DFT results

At the LAK on r²SCAN geometries level, an In atom (bonded to 6 O; 3.70 Å from the defect) at interstitial H (charge +1; as a hydroxyl; nearest metals Ga at 2.3 Å, In at 2.5 Å, In at 2.8 Å, In at 3.1 Å and Zn at 3.2 Å) in a-InGaZnO4 cooled at a rate of 3 × 10¹² K/s (remark: such values missed their lab check, which had only other elements; a learned potential made the glass) shows a quadrupole coupling C_Q of ¹¹⁵In of 112 MHz.